DFT (r2SCAN) gives an O atom (bonded to 1 In and 2 Ga; 2.85 Å from the defect) at an O vacancy (charge 0; the missing O was bonded to 3 In and 1 Ga; nearest metals Ga at 1.6 Å, In at 2.1 Å, In at 2.3 Å, In at 2.6 Å and In at 3.2 Å) in amorphous In-Ga-O with In:Ga = 1:1 (remark: such values missed their lab check; a learned potential made the glass) a quadrupole coupling C_Q of ¹⁷O of 4.66 MHz and a field-gradient asymmetry η of 0.37.
rev-vdW-DF2 predicts that the band of the antisymmetric C-H stretch of CH3 bonded to C (2 modes per cell) at the reacting site after the step O-H* + Ru(EtCp)2 → O-Ru(EtCp)* + EtCpH on hydroxylated α-Al2O3(0001) surface with 15.3 bridging OH groups per nm² (1.4 nm² cell) (remark: such values missed their lab check in r2SCAN+rVV10; the product may have lower forms) has a harmonic wavenumber (intensity-weighted mean) of 3001 cm-1.
DFT (r2SCAN) gives an additional F atom in a-Hf41Si11N48 (in one cell, at the highest saddle of the easiest endless path, with nearby atoms Hf 2.12, Hf 2.12, Hf 2.20, N 2.40 Å away, without zero-point energy) (remark: not checked against measurements; a most stable site has a host atom moved to another place, and a lower one may have been missed; for H in metallic glasses such barriers are mostly above the measured ones; a learned potential made the glass) an activation energy of diffusion of 2.43 eV.
DFT (r2SCAN) predicts that zirconium trialuminide in I4/mmm (D023 structure) has a Bader charge of Al (on the site beside 8 Al and 4 Zr, the lower of its 2 distinct values) of -0.33 e, a Bader charge of Al (on the site beside 8 Al and 4 Zr, the higher of its 2 distinct values) of -0.23 e, a Bader charge of Al (on the site beside 4 Zr and 8 Al) of -0.25 e and a Bader charge of Zr (on the site beside 12 Al) of 0.81 e.
transition-state theory with Eckart tunneling on r2SCAN-D4//ωB97X-D3(BJ) predicts that the gas-phase addition Mo((CH3)3CN)2Cl2 + HCl → Mo((CH3)3CNH)((CH3)3CN)Cl3 (remark: not checked against measurements; may be far slower at low pressure) has a log10 of the rate constant in cm³ molecule⁻¹ s⁻¹ (100 °C, high-pressure limit) of -13.5, a log10 of the rate constant in cm³ molecule⁻¹ s⁻¹ (200 °C, high-pressure limit) of -13.5, a log10 of the rate constant in cm³ molecule⁻¹ s⁻¹ (300 °C, high-pressure limit) of -13.5 and a log10 of the rate constant in cm³ molecule⁻¹ s⁻¹ (400 °C, high-pressure limit) of -13.4.
DFT (r2SCAN) predicts that substitutional Pt on the Ga site (Pt(Ga)) in gallium(III) phosphide has a Bader charge of the Pt atom (defect charge +1) of -0.26 e, a Bader charge of the Pt atom (defect charge 0) of -0.31 e, a Bader charge of the Pt atom (defect charge -2) of -0.45 e and a Bader charge of the Pt atom (defect charge -3) of -0.57 e.
DD-r2SCAN predicts that a complex of substitutional As on the Si site and substitutional C on the O site (As(Si)–C(O)) in low quartz (silicon dioxide) (net spin 1 μB at charge +2 and 0 μB at charge +1) (remark: it has rearranged away from the named sites; the same atoms are lower as another defect) has a transition level above valence band (+2/+1) of 2.50 eV and a transition level below conduction band (+2/+1) of 8.08 eV.
r2SCAN+rVV10 on rev-vdW-DF2 geometries predicts that an ordered monolayer of the phosphonic acid C7H9O3P (R-PO(OH)2 → RPO3H* + ½ H2, R = benzyl) on adsorbate-free Co(0001) surface (4.76 molecules per nm², 2 per cell) (remark: not checked against measurements) has a reaction energy per molecule (from the uncoated surface and the gas, negative if favourable) of -2.34 eV and a work function of the uncoated surface of 5.13 eV.
r2SCAN on HSE06 geometries predicts that substitutional Tc on the In site (Tc(In)) in bixbyite indium(III) oxide in Ia-3 (charge +2, spin 1, on the In site with 6 O at a mean 2.19 Å, about C2 symmetry, nucleus: In with 6 O at 2.10 to 2.37 Å, 3.41 Å from the atom with the most spin, mean of 2 alike) has a quadrupole coupling eQVzz/h of ¹¹⁵In of -78.5 MHz and a net spin on the atom (in its Voronoi cell) of 0.005 electrons.
DFT-PBEsol predicts that the band of the bend of NH bonded to C and Si (mixed with the antisymmetric deformation of CH3 bonded to C; the higher in wavenumber of 2 such; one mode per cell) at the reacting site before the step O-SiH2(NHtBu)* + H2O → O-SiH2(OH)* + tBuNH2 (earlier: SiH2(NHtBu)2 binds at O-H and loses NHtBu as tBuNH2) on amorphous InGaZnO4 surface with 6.9 OH groups per nm² (1.2 nm² cell) (remark: not checked against measurements; one small patch, and a learned potential made the glass) has an infrared intensity (per cell, field normal to the surface) of 0.2 km/mol.
r2SCAN on r2SCAN+rVV10 geometries predicts that an O atom (in C4H13HfN2O; bonded to H and Hf; accepting an H bond from O) of the adsorbed product of the step O-Hf(NMe2)3* + H2O → O-Hf(NMe2)2(OH)* + HNMe2 (earlier: Hf(NMe2)4 binds at O-H and loses NMe2 as HNMe2) on hydroxylated hexagonal La2O3(0001), with 10.0 OH per nm² (coverage 0.83 per nm²) (remark: one of several forms of this termination; the surface is metastable, as it has a lower form; the product may have lower forms) has a Bader charge of O (ground state) of -1.36 e.
DD-r2SCAN gives substitutional Nb on the Si site (Nb(Si)) in 4H-silicon carbide in P63mc (in its lowest form at each charge) (remark: not checked against measurements) a relaxation volume (charge +1, Fermi level at the valence band top) of 7.1 Å³, a relaxation volume (charge +1, Fermi level at the conduction band bottom) of 7.6 Å³, a slope of the formation energy with tensile biaxial strain in the (001) plane (charge +1, Fermi level at the valence band top) of -269 meV/% and a slope of the formation energy with tensile strain under uniaxial stress along [100] (charge +1, Fermi level at the valence band top) of -107 meV/%.
PBEsol on HSE06 geometries gives an As dangling bond (backed by two Ga and one Al) (charge +1; 1.0 Å into the GaAs from the interface; nearest its centre are As at 0.0 Å, As at 2.5 Å and Ga at 2.5 Å) in a stack of Al2O3 on As-terminated GaAs(001) (remark: atoms' shifts narrowly missed their lab check; one small model of the interface) an initial-state As 3d binding-energy shift caused by the defect (one atom 0.0 Å from the defect's centre) of 0.68 eV, an initial-state As 3d binding-energy shift caused by the defect (one atom 2.5 Å from the defect's centre) of 1.14 eV, an initial-state Ga 2p binding-energy shift caused by the defect (mean over 2 atoms 2.5 Å from the defect's centre) of 0.24 eV, an initial-state Al 2p binding-energy shift caused by the defect (one atom 2.8 Å from the defect's centre) of 0.20 eV, an initial-state O 1s binding-energy shift caused by the defect (one atom 3.2 Å from the defect's centre) of 0.19 eV and an initial-state O 1s binding-energy shift caused by the defect (one atom 3.3 Å from the defect's centre) of 0.21 eV.
r2SCAN + one-dimensional multiphonon theory with HSE06 coupling gives interstitial O (O(i)) in ferroelectric orthorhombic hafnia (net spin 1 μB at charge -1 and 0 μB at charge -2) (remark: one charge is never the lowest (negative U); from an extrapolated curve; near or past the s-wave limit, so it only shows fast capture; depends on where the coupling is taken; such values missed their lab check badly, and real capture can be far faster) a direct multiphonon capture cross-section at 300 K (hole capture at charge -2) of 2.9e-13 cm².
rev-vdW-DF2//r2SCAN+rVV10 gives the etch step *TiF + *O + HF(g) + HF(g) → *TiF-F + *O-H + HF(g) (HF splitting its H-F bond over TiF and O, with a second HF as the proton's relay) on fluorinated anatase TiO2(001) slab, terminal F density 4.7 nm⁻² (1.28 nm² cell) (remark: not checked against measurements) a co-adsorption energy of both molecules before reaction (negative if bound) of -1.15 eV, a reaction energy (from the separated reactants to the separated products) of -0.82 eV, a reaction energy (from the separated reactants to the adsorbed products, before desorption) of -1.06 eV and a desorption energy of the gaseous product of 0.24 eV.
hybrid DFT (HSE06) predicts that a Ga atom (bonded to 1 H at 1.54 Å and 3 N at 1.97 to 2.01 Å; bonded to the added H; 0.7 Å into the GaN from the interface) at an N vacancy with added 2 H (charge 0; spin moment 1 μB; 0.3 Å into the amorphous SiO2 from the interface) in a stack of SiO2 on GaN(1-100) (remark: one small model of the interface; atoms move off their sites; a lower structure may be missing) has an intrinsic-atomic-orbital (IAO) charge of Ga (ground state) of 0.67 e.
optB88-vdW//rev-vdW-DF2 predicts that the reaction CH2* → CH* + H* on Rh(100) (remark: not checked against measurements) has a reaction energy (each species adsorbed separately) of -0.76 eV.
r2SCAN ΔSCF on r2SCAN+rVV10 geometries gives a C atom (in C2H5; bonded to 3 H and C) of reacted AlEt3 (split into C4H10AlCl (with Cl from the slab, with no bond to the surface) and C2H5 (on Si)) on Si0.5Ge0.5(100)-(2×1), with one Cl on each dimer atom (coverage 0.82 per nm²) (remark: not checked against measurements; one random arrangement of the alloy; other products may be lower) a core-level C 1s binding-energy shift (relative to C bonded to 3 H and C in gaseous AlEt3) of -0.63 eV, an initial-state part of the C 1s shift (relative to C bonded to 3 H and C in gaseous AlEt3) of 1.08 eV and a final-state (screening) part of the C 1s shift (relative to C bonded to 3 H and C in gaseous AlEt3) of -1.71 eV.
DFT (r2SCAN) predicts that an In atom (bonded to 4 O and 1 H; to 5 O without the defect; 2.09 Å from the defect) at an O vacancy holding one H (charge +1; as H on metal; the missing O was bonded to 3 In and 1 Zn; nearest metals In at 2.0 Å, In at 2.3 Å, Zn at 2.6 Å, In at 2.7 Å and In at 3.6 Å) in amorphous In-Zn-O with In:Zn = 1:3 (remark: such values missed their lab check, which had only other elements; a learned potential made the glass) has a quadrupole coupling C_Q of ¹¹⁵In of 374 MHz and a field-gradient asymmetry η of 0.44.
transition-state theory on r2SCAN+rVV10 gives one F atom on free-standing pristine monolayer 1H-MoS2 (remark: not checked against measurements; bonds of the sheet break open; the atom probably desorbs more easily than it passes; rough, by a factor of ten or more; no tunnelling) a log10 of the rate of crossing the barrier through the sheet in s⁻¹ (from where it lands, 25 °C) of -41.4, a log10 of the prefactor for crossing the barrier through the sheet in s⁻¹ (from where it lands, 25 °C) of 11.5, a log10 of the rate of crossing the barrier through the sheet in s⁻¹ (from where it lands, 400 °C) of -11.8 and a log10 of the prefactor for crossing the barrier through the sheet in s⁻¹ (from where it lands, 400 °C) of 11.6.
DFT (r2SCAN) gives a complex of a substitutional As atom and a substitutional Sn atom (As(Ge)–Sn(Ge)) in germanium (at the measured lattice, charge +1, atom: Ge with 3 Ge at 2.45 to 2.46 Å and 1 As at 2.48 Å, 2.5 Å from the defect) a Bader charge of Ge (ground state) of 0.12 e and a change in the Bader charge of Ge (from the perfect crystal) of 0.12 e.
transition-state theory on r2SCAN+rVV10 predicts that the reaction O-Sn(OMe)3* + H2O → O-Sn(OH)(OMe)2* + MeOH (co-reactant's ligand exchange; following O-H* + Sn(OMe)4 → O-Sn(OMe)3* + MeOH; the grafted Sn is bonded to two O and one OH of the surface) on hydroxylated (010) surface of β-Ga2O3 with terminal and bridging OH densities of 5.8 and 5.8 nm⁻², respectively (1.37 nm² cell) (remark: this method missed its lab check on barriers) has a log10 of the rate constant of crossing the barrier in s⁻¹ (from the adsorbed state, 300 °C) of 3.5 and a log10 of the rate constant of crossing the barrier in s⁻¹ (from the adsorbed state, 400 °C) of 4.8.
transition-state theory on RPBE with r2SCAN+rVV10's prefactor gives a lone tungsten adatom on a pseudomorphic Rh monolayer film on Ir(111) (remark: not checked against measurements; the added element's arrangement is assumed) a rate per path of hopping in the easiest direction (25 °C) of 4000 s⁻¹, a rate per path of hopping in the easiest direction (100 °C) of 240000 s⁻¹, a rate per path of hopping in the easiest direction (250 °C) of 2.6e+07 s⁻¹ and a rate per path of hopping in the easiest direction (400 °C) of 3.4e+08 s⁻¹.
ωB97M-V//ωB97X-D3(BJ) predicts that the gas-phase reaction MoH2Cp2 + Si(NH2)4 → MoH2(NH2)Cp + Si(NH2)3(cyclo[CHCHCHCHCH]) (second reactant: a molecular model of an amino group; surface modeled: silicon nitride) (remark: not checked against measurements) has a reaction enthalpy at 298 K of 263.4 kJ/mol, a Gibbs energy of reaction at 100 °C and 1 bar of 237.1 kJ/mol, a Gibbs energy of reaction at 200 °C and 1 bar of 230.3 kJ/mol, a Gibbs energy of reaction at 300 °C and 1 bar of 223.3 kJ/mol and a Gibbs energy of reaction at 400 °C and 1 bar of 216.4 kJ/mol.